Simulation summary

Ir3Ge7-type trimolybdenum heptaantimonide was studied in r2SCAN+D4, where its density equals 8.59 g/cm³, its energy above competing phases equals -6 meV/atom and its states at Fermi level equals 0.89 per eV per atom.
Within r2SCAN+rVV10, NbO2 (P21/c) (no spin) is found to have a density of 6.47 g/cm³, a cohesive energy of 6.95 eV/atom and a states at Fermi level of 0.218 per eV per atom. In the lab, NbO2 (tetragonal, I41/a) shows a density of 5.9 g/cm³ (theoretical density) and a cohesive energy of 6.9272 eV per atom (0 K).
Within DFT (r2SCAN), chalcopyrite ZnSiP2 (I-42d) is found to have a density of 3.41 g/cm³, an energy above competing phases of -156 meV/atom and a cohesive energy of 3.63 eV/atom. Experimentally, ZnSiP2 (I-42d) has a density of 3.39 g/cm³ (X-ray).
Within DFT (r2SCAN), NaCl-type baria is found to have a density of 5.98 g/cm³ and a cohesive energy of 5.20 eV/atom. Measurements on it find a density of 6.09 g/cm³ (halite, calculated from molar volume) and a cohesive energy of 5.09 eV per atom.
Within DFT (r2SCAN), Pb3Tl3Y2 (Pmmm) is found to have a density of 10.61 g/cm³, an energy above competing phases of 18 meV/atom, a cohesive energy of 3.22 eV/atom and a states at Fermi level of 0.48 per eV per atom.
Hf6Sc2Lu (Cm) was studied in DFT (r2SCAN), where its density equals 10.60 g/cm³, its energy above competing phases equals 33 meV/atom, its cohesive energy equals 5.59 eV/atom and its states at Fermi level equals 0.82 per eV per atom.
Within r2SCAN+U, Mo2FeO4 (I4_1/amd) is found to have a density of 6.07 g/cm³ and an energy above competing phases of -12 meV/atom.
Within DFT-PBE, beta-neodymium (spin-unpolarized) is found to have a density of 6.73 g/cm³ and a states at Fermi level of 3.04 per eV per atom. Experimentally, Nd (β, cubic, Im-3m) has a density of 6.8 g/cm³ (β phase).
Cr2VO5 (C2/c) was studied in r2SCAN+U, where its density equals 4.87 g/cm³.
Within DFT (r2SCAN), LaCaSi4 (I-4m2) is found to have a density of 3.78 g/cm³, an energy above competing phases of -1 meV/atom, a cohesive energy of 4.68 eV/atom and a states at Fermi level of 0.31 per eV per atom.
SrBrCl (Pnma) was studied in r2SCAN+rVV10, where its density equals 3.85 g/cm³, its energy above competing phases equals 69 meV/atom and its cohesive energy equals 4.22 eV/atom.
Within DFT (r2SCAN), Cu3FeSb2 (I-42d) is found to have a density of 7.40 g/cm³, an energy above competing phases of 203 meV/atom, a cohesive energy of 3.37 eV/atom and a states at Fermi level of 0.26 per eV per atom.
AlPt2Ca2H2 (C2/c) (spin-unpolarized) was studied in DFT (r2SCAN), where its density equals 6.35 g/cm³, its cohesive energy equals 4.24 eV/atom and its states at Fermi level equals 0.22 per eV per atom.
CoCaF4 (P2/c) was studied in PBE+U, where its density equals 3.69 g/cm³.
AlCoCe (Cmcm) was studied in DFT-PBE, where its density equals 6.04 g/cm³, its energy above competing phases equals 151 meV/atom, its cohesive energy equals 4.64 eV/atom and its states at Fermi level equals 1.52 per eV per atom.
GaNi2Si3 (P-4m2) was studied in DFT (r2SCAN), where its density equals 5.65 g/cm³, its energy above competing phases equals -18 meV/atom, its cohesive energy equals 4.74 eV/atom and its states at Fermi level equals 0.17 per eV per atom.
RhSbSe (P213) was studied in r2SCAN+D4, where its density equals 8.46 g/cm³ and its energy above competing phases equals -133 meV/atom. When it is measured, the density is 8.56 g/cm³ (pyrite type, 298 K, ordered, X-ray density).
CoCl2·2H2O (C2/m) was studied in r2SCAN+rVV10, where its density equals 2.63 g/cm³, its energy above competing phases equals 1 meV/atom and its cohesive energy equals 3.60 eV/atom. When it is measured, the density is 2.477 g/cm³ (monoclinic).
Ru2TaZrSb2 (I-42d) was studied in DFT-PBE, where its density equals 9.70 g/cm³, its energy above competing phases equals 8 meV/atom, its cohesive energy equals 5.99 eV/atom and its states at Fermi level equals 1.09 per eV per atom.
Ba3O(CO4) (C2/m) was studied in DFT (r2SCAN), where its density equals 5.93 g/cm³ and its cohesive energy equals 5.64 eV/atom.
monoclinic double perovskite CrSr2SbO6 (C2/m) was studied in r2SCAN+U, where its density equals 6.03 g/cm³ and its energy above competing phases equals -50 meV/atom.
Within DFT (r2SCAN), K2CeGa6 (R-3m) is found to have a density of 4.51 g/cm³, an energy above competing phases of 150 meV/atom, a cohesive energy of 2.78 eV/atom and a states at Fermi level of 0.43 per eV per atom.
Within DFT (r2SCAN), Ba2CdAlSi2 (Pmm2) is found to have a density of 4.48 g/cm³, an energy above competing phases of 12 meV/atom, a cohesive energy of 3.46 eV/atom and a states at Fermi level of 0.54 per eV per atom.
Within DFT (r2SCAN), Hg3K (P6_3/mmc) is found to have a density of 8.89 g/cm³, an energy above competing phases of 14 meV/atom, a cohesive energy of 0.81 eV/atom and a states at Fermi level of 0.44 per eV per atom.
Fe2OCl4 (P-1) was studied in r2SCAN+U, where its density equals 2.43 g/cm³ and its energy above competing phases equals 68 meV/atom.
FeTi2Si2 (C2/m) was studied in DFT (r2SCAN), where its density equals 4.94 g/cm³, its energy above competing phases equals 60 meV/atom, its cohesive energy equals 5.32 eV/atom and its states at Fermi level equals 0.42 per eV per atom.
hP6-tungsten diboride was studied in DFT (r2SCAN), where its density equals 11.93 g/cm³, its cohesive energy equals 7.15 eV/atom and its states at Fermi level equals 0.11 per eV per atom. Experimentally, WB2 (hexagonal) has a density of 12.75 g/cm³.
Within r2SCAN+rVV10, Cr2S2ICl (Pmm2) is found to have a density of 4.02 g/cm³, an energy above competing phases of 16 meV/atom and a cohesive energy of 3.81 eV/atom.
Within DFT-PBE, In3Rh4Ce (Cmmm) is found to have a density of 10.34 g/cm³, an energy above competing phases of 6 meV/atom, a cohesive energy of 4.79 eV/atom and a states at Fermi level of 0.94 per eV per atom.
Within r2SCAN+rVV10, YBC2N2 (R-3m) is found to have a density of 2.85 g/cm³, an energy above competing phases of 926 meV/atom, a cohesive energy of 6.17 eV/atom and a states at Fermi level of 0.08 per eV per atom.
Within DFT (r2SCAN), B1 beryllium monoxide is found to have a density of 3.50 g/cm³ and a cohesive energy of 5.79 eV/atom. Experiment gives BeO (P63mc) a density of 3.008 g/cm³ (298 K) and a cohesive energy of 281 kcal/mol.
Within DFT (r2SCAN), tripotassium phosphide (P6_3/mmc) is found to have a density of 1.76 g/cm³, an energy above competing phases of -47 meV/atom and a cohesive energy of 1.84 eV/atom.